First-principles data

r2SCAN+U, from the elastic constants run on alpha-copper(II) orthovanadate finished: polycrystalline longitudinal sound velocity = 5.25 km/s, S-wave velocity V_S of the polycrystalline aggregate = 2.77 km/s, Debye temperature θ_D calculated from elastic constants = 387 K
r2SCAN+U, from the elastic constants run on O₆ScV₂ (No. 8) finished: polycrystalline longitudinal sound velocity = 5.20 km/s, S-wave velocity V_S of the polycrystalline aggregate = 3.12 km/s, Debye temperature θ_D calculated from elastic constants = 400 K
r2SCAN, from the elastic constants run on K2NiF4-type barium orthostannate finished: polycrystalline longitudinal sound velocity = 5.29 km/s, S-wave velocity V_S of the polycrystalline aggregate = 2.91 km/s, Debye temperature θ_D calculated from elastic constants = 379 K
r2SCAN, from the elastic constants run on Be₂Te₃Zn (No. 9) finished: polycrystalline longitudinal sound velocity = 4.42 km/s, S-wave velocity V_S of the polycrystalline aggregate = 2.60 km/s, Debye temperature θ_D calculated from elastic constants = 293 K
r2SCAN, from the elastic constants run on Gd₂HgO₄ (No. 164) finished: polycrystalline longitudinal sound velocity = 4.11 km/s, S-wave velocity V_S of the polycrystalline aggregate = 1.48 km/s, Debye temperature θ_D calculated from elastic constants = 163 K
r2SCAN, from the elastic constants run on Tl₂Te₃ (dithallium tritelluride) (No. 15) finished: polycrystalline longitudinal sound velocity = 2.10 km/s, S-wave velocity V_S of the polycrystalline aggregate = 1.08 km/s, Debye temperature θ_D calculated from elastic constants = 110 K
r2SCAN+rVV10, from the elastic constants run on AgAsIn₂Te₂ (No. 119) finished: polycrystalline longitudinal sound velocity = 3.50 km/s, S-wave velocity V_S of the polycrystalline aggregate = 1.69 km/s, Debye temperature θ_D calculated from elastic constants = 177 K
r2SCAN+U, from the elastic constants run on CuGdO₈W₂ (No. 2) finished: polycrystalline longitudinal sound velocity = 4.50 km/s, S-wave velocity V_S of the polycrystalline aggregate = 2.32 km/s, Debye temperature θ_D calculated from elastic constants = 330 K
r2SCAN, from the elastic constants run on CuS₄Y₅ (No. 12) finished: polycrystalline longitudinal sound velocity = 5.62 km/s, S-wave velocity V_S of the polycrystalline aggregate = 3.24 km/s, Debye temperature θ_D calculated from elastic constants = 378 K
r2SCAN, from the elastic constants run on Mn₃PdS₆ (No. 12) finished: polycrystalline longitudinal sound velocity = 4.99 km/s, S-wave velocity V_S of the polycrystalline aggregate = 2.48 km/s, Debye temperature θ_D calculated from elastic constants = 308 K
r2SCAN, from the elastic constants run on Ca₆O₈Ti (No. 225) finished: polycrystalline longitudinal sound velocity = 8.13 km/s, S-wave velocity V_S of the polycrystalline aggregate = 4.85 km/s, Debye temperature θ_D calculated from elastic constants = 664 K
r2SCAN, from the elastic constants run on Ca(N₃)₂ (calcium azide) (No. 70) finished: polycrystalline longitudinal sound velocity = 6.21 km/s, S-wave velocity V_S of the polycrystalline aggregate = 3.41 km/s, Debye temperature θ_D calculated from elastic constants = 469 K